Crystal	Case	Functional	Remark	O K-edge XANES peak height (absolute cross section, peak 1 of 3) [Mb]	σ_peak (O K-edge, 2nd of 3 peaks) [Mb]	σ_abs at the 3rd of 3 O K-edge peaks [Mb]
amorphous indium gallium zinc oxide with an atomic ratio of In:Ga:Zn = 2:1:2	O atom (neighbours Zn at 1.92 Å (which has 4 O), Zn at 1.94 Å (4 O), In at 2.01 Å (4 O); 3.12 Å from the defect) at an O vacancy (charge +2; the missing O was bonded to 3 In; nearest metals In at 2.5 Å, In at 2.5 Å, In at 2.5 Å, In at 3.3 Å and Zn at 3.4 Å), 1 eV broadening, energy scale calibrated to ZnO's measured peak	LAK with a full core hole on r2SCAN geometries	not checked against measurements; a learned potential made the glass; includes a lasting rearrangement of the glass	0.33	0.87	0.38